Simulation summary

With r²SCAN, we obtain for Au3Zr [Pmmn] a N(E) within ~0.2 eV of E_F of 0.463 states/eV per atom.